Computed values

1. MoS₂ monolayer on a polar α-In₂Se₃ monolayer, √7×√7 on 2×2 cells, rotated by 19°, the polar layer strained to fit, as the polar layer's dipole switches from away from MoS2 to toward it: HSE06 on r2SCAN+rVV10 geometries (remark: not checked against measurements) change in ΔE_C (E_C of MoS₂ minus E_C of the polar layer) -1.253 eV, change in the site-averaged electrostatic potential difference (MoS₂ minus polar layer) 1.235 V
2. monolayer MoS2 on a polar monolayer of α-In2Se3-type Ga2S3, 2×2 on √3×√3 cells, rotated by 30°, the polar layer strained to fit, as the polar layer's dipole switches from away from MoS2 to toward it: HSE06 on r2SCAN+rVV10 geometries (remark: not checked against measurements) change in ΔE_C (E_C of MoS₂ minus E_C of the polar layer) -1.588 eV, change in the site-averaged electrostatic potential difference (MoS₂ minus polar layer) 1.565 V